Calculated properties

compound; case; theory; remark; vacuum-level shift ΔE_vac from the unmodified surface, with the slab-interior potential as reference [eV]
initially clean InP(110) after adsorption of 8.2 H atoms per nm²; cell area 1.47 nm²; rev-vdW-DF2//r2SCAN+rVV10; r2SCAN+rVV10 missed its lab check on level shifts; -0.13
initially bare amorphous InGaZnO₄ surface at an adsorbed HCl coverage of 12.0 nm⁻²; cell area 1.16 nm²; r2SCAN+rVV10; "a rebuilt layer, which a real surface needn't reach; one patch of a glass that a learned potential made"; 0.44
AlN(10-10), with one NH2 on each top Al and one H on each top N, after adsorbing 8.6 HF per nm²; cell area 0.93 nm²; HSE06//r2SCAN+rVV10; a rebuilt layer, which a real surface needn't reach; -0.18
hydroxylated bixbyite In2O3(111), with 3.4 bridging OH per nm², after adsorbing 3.4 HF per nm²; 1.78 nm² cell; RPBE//r2SCAN+rVV10; a rebuilt layer, which a real surface needn't reach; 1.53
β-Si₃N₄(0001) with 6.0 OH and 6.0 NH per nm², after replacing 2.0 OH per nm² by F; cell area 1.50 nm²; HSE06//r2SCAN+rVV10; the starting surface has a lower form; -0.13
hydroxylated rutile SnO2(110), with 4.7 terminal OH and 4.7 bridging OH per nm², after adsorbing 4.7 HF per nm²; cell area 1.29 nm²; r2SCAN+rVV10; sensitive to the slab's thickness; -0.14
restructured a-SiO₂ with F after adsorption of 2.8 HF molecules per nm²; cell area 1.45 nm²; RPBE//r2SCAN+rVV10; "a rebuilt layer, which a real surface needn't reach; one patch of a glass that a learned potential made"; -0.49
initially bare wurtzite ZnO(101̄0) with 1.5 O per 100 Å² each replaced by 2 Cl; cell area 1.34 nm²; rev-vdW-DF2//r2SCAN+rVV10; -; 0.48